| Crystal | System | Method | Remark | Bader net atomic charge of the reacting O at the saddle point [e] | Bader net atomic charge of the reacting H at the saddle point [e] | Bader net atomic charge of the reacting Hf at the saddle point [e] | Bader net atomic charge of the reacting Cl at the saddle point [e] |
|---|---|---|---|---|---|---|---|
| methyl-terminated amorphous SiO2 with residual OH (2.8 Si-CH3 and 1.4 OH per nm²), a model of SiOCH | reaction O-H* + HfCl4 → O-HfCl3* + HCl at a full inhibitor layer of (dimethylamino)trimethylsilane (bound by SiMe3(NMe2) + H* → SiC3H9* + C2H7N; 0.7 per nm²), 1.45 nm² surface unit cell | r2SCAN+rVV10 | one patch of a glass that a learned potential made; the slab may have a lower form | -1.47 | 0.48 | 2.49 | -0.52 |